Simulation summary

ordered Ta0.875Nb0.125N (P-6m2)
functional: optB88-vdW
remark: doubtful: it includes the strain energy of another functional's geometry
ΔE_mix vs. P63/mmc NbN and P63/mmc TaN: -2.097 meV atom⁻¹

ordered Ta0.125Nb0.875N (P-6m2)
functional: OFR2
remark: doubtful: it includes the strain energy of another functional's geometry
ΔE_mix vs. P63/mmc NbN and P63/mmc TaN: -1.674 meV atom⁻¹